Calculated properties

compound & space group & functional & remark & result \\
\hline
Ta$_4$C$_5$ & #87 & mBEEF & - & density of states within about 0.4 eV of the Fermi level 0.335 states/eV per atom \\
PbTiO3 & P21/m & rVV10 & doubtful & mean electron effective mass 1.10 electron masses \\